Calculated properties

Q: What does HSE06 give for a (10-10) thin film of MgRh2 (thickness ≈ 13 Å, In substituted for the outermost Mg)?
A: The calculated band gap is 0.00 eV.

Q: What does HSE06 give for the (100) surface of AlCuNi2 in No. 139 (9.3 Å slab)?
A: The work function is 4.56 eV.

Task: estimate the HSE06 result for a neutral selenium antisite on the mercury site (SeHg) (site 3 of 3) in CdHg6Se8Zn in No. 111 (32-atom supercell, referenced to the pure elements) (remark: doubtful: it includes the strain energy of another functional's geometry).
Answer: defect formation energy 2.17 eV

Q: What does HSE06 give for FeB-type BTi?
A: The density of states within about 0.4 eV of the Fermi level is 0.356 states/eV per atom.

Task: estimate the PBEsol result for a neutral Sb vacancy in CoNi2Sb in P4/mmm (32-atom cell, from the pure elements).
Answer: defect formation energy 3.26 eV

Task: estimate the PBEsol result for BaCuBiAs in P4/nmm.
Answer: volume 26.7 Å³/atom

Q: What does rev-vdW-DF2 give for a neutral selenium vacancy defect (VSe) (site 2 of 6) in Al2Ga2Se3Te in No. 156 (48-atom supercell, referenced to the pure elements)?
A: The defect formation energy is 2.89 eV.

Q: What does r2SCAN give for the (001) surface of Cr3Co in Cmcm (8.0 Å film) (remark: doubtful)?
A: The net moment is 0.86 μB/atom.